Simulation summary

When a free-standing 0.8 nm diameter [100] nanowire of WSi₂ (space group I4/mmm) (12 atoms per repeat, as W4Si8) is calculated with r2SCAN, the density of states at the Fermi level is 0.520 states/(eV atom).
We ran harmonic transition-state theory on optB88-vdW//rev-vdW-DF2 on AlH(CH₃)₂Cl* dissociation to AlH(CH₃)₂* + Cl* on the Al₃Sc(111) surface exposing both Al and Sc (remark: the same calculation in rev-vdW-DF2 missed its lab check on barriers; no saddle, as the path falls straight to the products) and found that its log10(k1/s⁻¹), forward step, T = 200 °C is 9.7, its log10(k1/s⁻¹), forward step, T = 300 °C is 10.1, its log10(k1/s⁻¹), forward step, T = 400 °C is 10.3 and its log₁₀(k_−1/s⁻¹), reverse step, per site with θ = 1 for each reacting adsorbate, T = 300 °C is 9.8.
When self-trapped holes (a peroxide at charge +2) in amorphous In-Ga oxide (In:Ga = 3:1) (on atoms within a few Å of an O site at the top of the valence band, originally bonded to Ga at 1.90 Å, In at 2.13 Å, In at 2.18 Å, Fermi level at the conduction band minimum, against the perfect film) is calculated with HSE06 (remark: a learned potential made the glass; not checked against measurements, and a related check on crystals missed; a single hole may be bound too weakly; one site in one model), the energy of formation for charge state +1 is 1.45 eV.
We ran HSE06 on r²SCAN geometries on CeO₂ (space group Fm-3m) (fluorite-type structure, in tension along [111], other stresses relaxed) (remark: on a coarse k-mesh that may miss the band edges) and found that its Eg at the highest stress reached with r2SCAN is 3.63 eV.
When antipolar HfO₂ (Pbca, No. 61) with 3.12% N occupancy of the anion positions and 1.56% of the O positions unoccupied to compensate (stress-free, Hf32O61N2 cell) is calculated with HSE06 on r²SCAN+rVV10 geometries (remark: not checked against measurements), the ΔE_HOMO relative to the polar Pca2_1 phase, aligned at the anions is 0.05 eV and the conduction band edge relative to that of the polar Pca21 phase, with levels aligned at the anions is -0.03 eV.
When the product complex of the gas-phase ligand exchange Mo(N(CH3)2)4 + BH3 → MoH(N(CH3)2)3 + BH2N(CH3)2 (singlet) is calculated with ωB97X-V, the B–N distance (bond formed in the reaction) is 1.59 Å and the B-N Mayer bond order (bond formed by the reaction) is 0.73.
When the reaction MoCl5 → MoCl4* + Cl* at a full inhibitor layer of diethyl sulfide (bound by Et2S → C2H5S* + C2H5*; 2.6 per nm²), less one molecule per cell, on bare Mo(110) (1.54 nm² cell) is calculated with optB88-vdW//r²SCAN+rVV10 (remark: not checked against measurements; its electronic state is in doubt; the inhibitors move aside, over an unknown barrier; the reference layer relaxed to a lower form), the reaction energy with the products still adsorbed, referenced to the separated reactants is -6.10 eV.
When Lu on Si's site paired with one Si vacancy in LuSi (space group Cmcm) is calculated with RPBE + transition-state theory with r²SCAN vibrations (remark: the same calculation in r2SCAN missed its lab check on diffusion in compounds), the log10 of the defect diffusion coefficient along the c axis in cm²/s at 300 °C is -19.8.
We ran HSE06 (partly with r²SCAN force constants) + T-matrix and Boltzmann transport on silicon-site indium in 4H-SiC (4H polytype, hexagonal (h) Si site, charge -1, no free-carrier scattering, 1e20 defects/cm³) (remark: the same calculation in r2SCAN missed its lab check on dopants that give free carriers; the defect's scattering is probably a little low; from a small supercell, whose images affect the defect strongly) and found that its average phonon-defect scattering rate at 2 THz due to force-constant changes only is 0.034 ns⁻¹, its average phonon-defect scattering rate at 3 THz due to force-constant changes only is 0.19 ns⁻¹, its average phonon-defect scattering rate at 4 THz due to force-constant changes only is 0.78 ns⁻¹, its average phonon-defect scattering rate at 6 THz due to force-constant changes only is 11 ns⁻¹, its average phonon-defect scattering rate at 8 THz due to force-constant changes only is 87 ns⁻¹ and its average phonon-defect scattering rate at 12 THz due to force-constant changes only is 41 ns⁻¹.
When the reaction Hf(NMe2)4 → C8H23HfN4* + H* (by C-H scission; Hf(NMe2)4 = tetrakis(dimethylamido)hafnium) at a full inhibitor layer of hexanethiol (bound by HexSH → C6H13S* + ½ H2; 6.1 per nm²) on clean (111) surface of copper (1.48 nm² cell, gas at 10 Pa) is calculated with transition-state theory on optB88-vdW//r²SCAN+rVV10 (remark: not checked against measurements; a surface atom is drawn up, over an unknown barrier; an inhibitor lifts off the surface, over an unknown barrier; from a constrained structure, not a true saddle; includes a rearrangement of the surface; with estimated vibrations), the log10 of the first-order rate constant for reaction of the adsorbed species, in s⁻¹, at 250 °C is -25.2.
When the gas-phase dissociation GeMe3(NHtBu) → GeMe3 + NHtBu is calculated with PBE0-D3(BJ)//ωB97X-D3(BJ) (remark: not checked against measurements), the 0 K bond dissociation energy is 3.37 eV.
When the GaCl(NH₂) + Cl⁻ channel of DEA to gaseous GaCl₂(NH₂) is calculated with r²SCAN-D4//ωB97X-D3(BJ) (remark: not checked against measurements), the thermochemical reaction threshold ΔE(0 K) is 0.72 eV.
When Si in place of one Mo atom 1.1 Å below the Si-terminated tetragonal MoSi2(112) surface (Si relaxes off the site) is calculated with rev-vdW-DF2 (remark: a host atom moved far off its site), the Δz of Si from the topmost clean-surface atoms (positive outward) is -0.34 Å, the displacement Δr of Si from its nominal lattice site is 1.31 Å, the distance from the Si atom to its nearest Si neighbor is 2.37 Å, the q_Bader(Si) is -0.10 e and the max. host atom displacement is 1.22 Å.
When the gas-phase dissociative electron attachment e⁻ + iPrCpH → C7H9⁻ (SMILES C[CH]C1=CC=CC1) + CH3 (parent molecule: 1-isopropylcyclopentadiene) is calculated with PBE0-D3(BJ)//ωB97X-D3(BJ) (remark: not checked against measurements), the thermochemical reaction threshold ΔE(0 K) is 2.28 eV.
When the electron-impact fragmentation of MoCl₅(SH) gas into the anion MoCl₅⁻ and the cation SH⁺ is calculated with ωB97M-V//ωB97X-D3(BJ) (remark: not checked against measurements; far from the other functionals), the thermochemical reaction threshold ΔE(0 K) is 6.44 eV.
When the lithium interstitial in monoclinic HfO₂ (space group P2₁/c) (charge 0, spin 1/2, about C1 symmetry, nucleus: Hf with 7 O at 2.03 to 2.25 Å, 3.65 Å from the atom with the most spin) is calculated with PBEsol on HSE06 geometries (remark: hardly checked against measurements for such a metal; this charge is never the stable one; the orbital term is left out, and may be large; the isotropic part lacks core polarization), the ¹⁷⁷Hf Fermi contact hyperfine interaction is 7.73 MHz and the b(¹⁷⁷Hf) in A∥ = a + 2b is -0.35 MHz.
We ran r²SCAN on HSE06 geometries on the fluorine interstitial neighboring oxygen-site fluorine in c-In₂O₃ (charge +1, spin 1/2, about C1 symmetry, nucleus: In with 6 O at 2.08 to 2.26 Å, 2.16 Å from the atom with the most spin) and found that its CQ(¹¹⁵In) is 227 MHz and its local spin population from Voronoi analysis is -0.007 electrons.
When an O atom (bonded to 3 In and 1 Zn; to 2 In and 1 Zn without the defect; 2.79 Å from the defect) at interstitial H (charge -1; as a hydroxyl; nearest metals Zn at 2.1 Å, In at 2.4 Å, Zn at 2.5 Å, Zn at 2.6 Å and Zn at 2.9 Å) in amorphous mixed oxide of indium, gallium and zinc in the atomic proportions 5:1:6 is calculated with r2SCAN (remark: such values missed their lab check; a learned potential made the glass; the structure isn't a minimum in HSE06; it may ionize in a larger cell; metals trap two of the electrons, and in HSE06 such forms are almost never as stable as charge +1; includes a lasting rearrangement of the glass), the ¹⁷O quadrupole coupling constant (C_Q) is -1.49 MHz and the quadrupolar asymmetry parameter ηQ is 0.79.
We ran ωB97X-D3(BJ) on gaseous RhMe(CO)4 (name: tetracarbonyl(methyl)rhodium) and found that its smallest rhodium–carbon internuclear separation (central atom to ligand) is 1.959 Å, its longest Rh–C distance from the central atom to a ligand is 2.133 Å, its C-Rh-C bond angle (min.) is 84 degrees and its maximum C-Rh-C angle is 180 degrees.
We ran r²SCAN+rVV10//rev-vdW-DF2 on Al(CH3)3 adsorbed on Al-terminated γ-TiAl(110) (remark: the same calculation in rev-vdW-DF2 missed its lab check; some starts fell apart, so it may be short-lived; the slab's lower magnetic state isn't used) and found that its ΔE_ads (negative for stable adsorption) is -1.20 eV and its formation energy E_f with respect to solid aluminum and gaseous CH₄ and H₂ is 0.98 eV.
We ran RPBE ΔSCF on r²SCAN+rVV10 geometries on a surface Si atom (bonded to 3 Co and 3 Si, and to S of the adsorbate; level with the adsorbate-free surface's top heavy atom) beside reacted SF4 (split into FS (on Co and Si) and 3 × F (on Si)) on uncovered (111) face of CoSi₂ with a terminal silicon–cobalt–silicon trilayer (coverage 0.91 per nm²) (remark: its lab check passed, but had no case like this; other products may be lower) and found that its Si 2p3/2 core-level binding energy (CLBE, Fermi-level reference, aligned to one measured peak) is 99.45 eV and its Si 2p3/2 core-level shift with respect to the substrate line is -0.05 eV.
We ran LAK on r²SCAN geometries on interstitial H (charge 0; as H on metal; nearest metals In at 2.2 Å, Ga at 2.7 Å, Ga at 2.9 Å, Zn at 3.0 Å and Zn at 3.0 Å) in amorphous mixed oxide of indium, gallium and zinc in the atomic proportions 1:3:2 (remark: not checked against measurements; a learned potential made the glass; this form is never the stable one in HSE06) and found that its RMS field spread σB of the whole In, Ga and H EPR hyperfine pattern about its center of gravity is 42.2 mT, its second-moment width √M2 of the full In, Ga and H ESR hyperfine envelope omitting the nucleus with the largest share of M2 is 22.2 mT and its fractional spin participation ratio in a supercell of approximately 170 atoms is 0.022.
We ran r²SCAN + Boltzmann transport with a constant mean free path on SrMgPt (space group Pnma) (r2SCAN structure, axes b < a < c) (remark: not checked against measurements) and found that its transverse orbital magnetoresistance ratio averaged over three axes for field times mean free path of 100 T nm is 2.3 %, its transverse orbital magnetoresistance ratio averaged over three axes for field times mean free path of 1000 T nm is 51 %, its longitudinal orbital magnetoresistance Δρ/ρ at Bℓ = 100 T nm, averaged over three axes is 0.87 % and its longitudinal orbital magnetoresistance Δρ/ρ at Bℓ = 1000 T nm, averaged over three axes is 12 %.
We ran harmonic transition-state theory on r²SCAN+rVV10//rev-vdW-DF2 on the reaction TiCpCl* → Ti(Cp)* + Cl* on Si-terminated C54-TiSi2(111) (remark: the same calculation in rev-vdW-DF2 missed its lab check on barriers) and found that its log10(k1/s⁻¹), forward step, T = 200 °C is 9.6, its log10(k1/s⁻¹), forward step, T = 300 °C is 10.2, its log10(k1/s⁻¹), forward step, T = 400 °C is 10.6 and its log₁₀(k_−1/s⁻¹), reverse step, per site with θ = 1 for each reacting adsorbate, T = 300 °C is 8.7.
We ran r²SCAN+rVV10 on the added Rh atom (originally bonded to 3 Rh) carrying 1 hfac on adatom-bearing Rh(111) (1.55 nm² cell) (remark: r2SCAN+rVV10's magnetism here may be an artefact) and found that its Rh Bader charge is 0.37 e, its overall QTAIM (Bader) charge of the ligands is -1.18 e, its displacement of the Rh atom away from the surface is -0.06 Å, its shortest Rh–surface bond length is 2.38 Å and its number of unbroken bonds between the Rh atom and the surface is 4.
We ran LDA on Zn-doped wurtzite Al₀.₇₅Sc₀.₂₅N with 18.8% cation substitution and compensating N vacancies on 6.25% of N sites (stress-free, one quasi-random Al27Sc12Zn9N45 cell, lowest unconstrained path found for polarization reversal in 48 formula units) (remark: not checked against measurements) and found that its polarization reversal barrier is 42.5 meV per formula unit.
We ran B2GP-PLYP-D3(BJ)//ωB97X-D3(BJ) on the gas-phase ion-pair formation e⁻ + SnEt2 → SnEt⁺ + C2H5⁻ + e⁻ (remark: not checked against measurements) and found that its thermochemical reaction threshold ΔE(0 K) is 9.12 eV.
We ran HSE06 on aluminum-site germanium neighboring nitrogen-site carbon in wurtzite AlN (in its lowest form at each charge) (remark: not checked against measurements) and found that its donor level (+1/0) above Ev is 0.90 eV, its shift per unit pressure of the (+1/0) defect level measured from the valence band edge, ET − EV is -1 meV/GPa and its pressure coefficient of the (+1/0) transition level relative to the conduction band, as depth below the CBM is 44 meV/GPa.
When In-doped wurtzite AlN with In on 33.3% of cation sites ((0001) film at -2% biaxial strain, one quasi-random Al32In16N48 cell) is calculated with PBEsol (remark: the same calculation in r2SCAN+rVV10 missed its lab check), the electromechanical coupling coefficient k_t² is 2.8 %.
When the silicon interstitial in diamond-cubic Ge (space group Fd-3m) (neutral) is calculated with PBEsol (remark: from a small supercell, whose images affect the defect strongly; the host's gap nearly or wholly closes in this functional), the spring constant for stretching between silicon and the closest germanium atom is 6.9 eV/Å², the bond-stretching force constant between silicon and its 2nd closest germanium atom is 3.9 eV/Å², the Si–Ge stretching force constant for the 3rd to 4th nearest Ge atoms is 3.4 eV/Å² and the k_stretch(Si–Ge) for the 5th–7th nearest Ge is 0.8 eV/Å².
We ran harmonic transition-state theory on RPBE//rev-vdW-DF2 on the reaction of adsorbed hfac with adsorbed N₂H₄ to give adsorbed Hhfac and adsorbed NH₂NH on Ir(111) (Hhfac: hexafluoroacetylacetone (enol), hfac: hexafluoroacetylacetonate) (remark: a lower minimum lies just before the saddle) and found that its log10(kf/s⁻¹) at 200 °C, per site at unit coverages is 12.4, its log10(kf/s⁻¹) at 300 °C, per site at unit coverages is 12.3 and its log10(kf/s⁻¹) at 400 °C, per site at unit coverages is 12.2.
When gallium-site lithium in β-Ga₂O₃ (on the 4i site with 4 O neighbours at a mean 1.85 Å) is calculated with r2SCAN (remark: the spin is unsure), the unpaired-electron count n_unp at a net charge of 0 is 2.